Simulation summary

At the r²SCAN+rVV10 on rev-vdW-DF2 geometries level, an ordered monolayer of the amine C12H27N (R-NH2 → RNH2*, R = dodecyl) on bare monoclinic ZrO2(001) (2.48 molecules per nm², 2 per cell) (remark: this kind of calculation missed its lab check; such changes were mostly too negative; the surface may rebuild to a lower form; includes a rearrangement of the surface) shows a change in work function on coating (the step in the vacuum level, with no band bending) of -1.46 eV.